DFT results

PBE0 run on monoclinic ordered RbSr0.5Ca0.5As0.5P0.5 in Pm, No. 6, ε = +3% along [100], all other strain components zero finished: calculated minimum direct band gap = 2.502 eV
rVV10 run on CH3N3O2S in P-1 finished: calculated minimum direct band gap = 3.926 eV
GW (G0W0 from PBEsol) run on rhombohedral YIn5AlN7 in R3m, No. 160 finished: calculated minimum direct band gap = 1.191 eV
BEEF-vdW run on rhombohedral Pb2Sn2MgS5 in R3m, No. 160 (remark: doubtful: the gap is so narrow that the bands may be crossed or inverted) finished: calculated minimum direct band gap = 0.288 eV
evGW0@r²SCAN run on Ca3Ga2O6 in I4/mmm, +2% uniaxial strain along [100] finished: calculated minimum direct band gap = 4.493 eV, median ħω of optical transitions = 10.86 eV
HISS run on triclinic C12H16NiO2Se8 in P-1, No. 2 finished: calculated minimum direct band gap = 0.769 eV
HSE06+D3(BJ) run on monoclinic Se2F in C2/m, No. 12 finished: calculated minimum direct band gap = 1.181 eV
hybrid DFT (HSE06) run on orthorhombic Al2NbVO8 in Pmma, No. 51, +1.2% (001) biaxial strain finished: calculated minimum direct band gap = 4.624 eV, strain energy per atom = 1.081 meV per atom, mean in-plane stress σ_∥ (positive = tensile) = 1.329 GPa
rMGGAC run on orthorhombic C4H11NO2S in Pmn21, No. 31 finished: calculated minimum direct band gap = 7.612 eV
r²SCAN+D3(BJ) run on rhombohedral Sr3Bi2Se6 in R-3m, No. 166 finished: calculated minimum direct band gap = 0.976 eV
SCAN+rVV10 run on monoclinic La2Si2O7 (lanthanum disilicate) in C2/m, No. 12 finished: calculated minimum direct band gap = 5.100 eV
r²SCANh run on tetragonal ordered GaAs0.4Sb0.6 in I-4m2, No. 119, [110] axis strained uniaxially by +0.8% finished: calculated minimum direct band gap = 0.758 eV
vdW-DF run on chalcopyrite zinc germanium arsenide finished: calculated minimum direct band gap = 0.174 eV; vs experiment: band gap 1.15 eV
r²SCAN0 run on trigonal Ga5AlAs4Sb2 in P3m1, No. 156, +2.4% (0001) biaxial strain finished: calculated minimum direct band gap = 0.977 eV
PBEsol0 run on trigonal Zr2Sn2PtSe10 in P3m1, No. 156 finished: calculated minimum direct band gap = 2.055 eV
r²SCAN+D3(BJ) run on monoclinic C2H5N3O3 in Cc, No. 9 finished: calculated minimum direct band gap = 3.688 eV
rMS-RPBEl run on orthorhombic Pb3SnSeTe2S in Pmm2, No. 25 finished: calculated minimum direct band gap = 0.178 eV
r²SCAN+rVV10 run on TlF in Pbcm finished: calculated minimum direct band gap = 3.297 eV
PBE0 run on trigonal CsAgGeF6 in P312, No. 149 finished: calculated minimum direct band gap = 5.861 eV
hybrid DFT (HSE06) run on monoclinic ordered LuTa0.5Nb0.5O4 in P2, No. 3 finished: calculated minimum direct band gap = 5.305 eV, median ħω of optical transitions = 10.04 eV
DFT-PBEsol run on SrInAgSSe2 in Cmcm (remark: doubtful: the gap is so narrow that the bands may be crossed or inverted) finished: calculated minimum direct band gap = 0.412 eV
vdW-DF2 run on cubic ZnTiF6 (zinc hexafluorotitanate) in Fm-3m, No. 225, pressurized to 16 GPa finished: calculated minimum direct band gap = 3.913 eV
WC run on orthorhombic BiMoN3 in Ama2, No. 40, [100] axis strained uniaxially by +2% finished: calculated minimum direct band gap = 1.034 eV
HSE06+D3(BJ) run on triclinic C3F6 in P-1, No. 2, pressurized to 4 GPa finished: calculated minimum direct band gap = 6.658 eV